We ran r2SCAN meta-GGA on a pair made of an O-for-N substitution and a Ge-for-Al substitution (O_N–Ge_Al) in AlN (charge state -2) and found that its mean Bader charge on 2 N atoms at 3.9 Å from the defect centre is -2.41 e, its mean Bader charge on 2 Al atoms at 3.9 Å from the defect centre is 2.41 e, its net atomic charge from Bader analysis for one N atom 4.9 Å from the center of the defect is -2.41 e and its mean Bader charge on 2 N atoms at 5.5 Å from the defect centre is -2.41 e. We ran r2SCAN on r2SCAN+rVV10 geometries on an N atom (in C8H22N2Si; bonded to 2 H, C and Si) of reacted SiH2(NHtBu)2 (turned into C8H23N2Si (with H from the slab, on Ru)) on Ru(0001) with 1 ML of H in fcc sites (surface coverage 0.63 nm⁻²) (remark: other products may be lower) and found that its ground-state Bader charge of N is -1.36 e, its final-state Bader charge of N, including the core-hole charge is -1.33 e and its adsorbate Bader electron gain in the core-hole state (overstates charge transfer) is 0.57.